{"formula": "Ge₃SSeSn₃Te₄", "sg": "Cm", "xc": "DFT-HSE06", "remark": "doubtful: it includes the strain energy of another functional's geometry", "energy relative to the composition-weighted average of Sn₃Ge₃Se₂Te₄ and Sn₃Ge₃S₂Te₄ in their Cm forms [meV atom⁻¹]": 0.212}